Calculated properties

Calculations on GaIn₃NAs₃ (P1, #1) with r2SCAN+SOC yield a density of states within about 0.4 eV of the Fermi level of 0.080 states/eV per atom.
With MS-PBEl, we obtain for the InCa₄Sb (101) surface (P4/mmm, #123) (thickness t = 17.2 Å) (remark: doubtful: it includes the strain energy of another functional's geometry) a surface energy of 0.41 J/m².
Calculations on the YBa₂O₃F (100) surface (P4/nmm, #129) (thickness t = 10.8 Å) with r2SCAN yield a surface energy of 0.69 J/m².
Calculations on Hf2Nb4C3 (C2/m) with PBEsol+DMFT yield a theoretical band gap of 0.00 eV.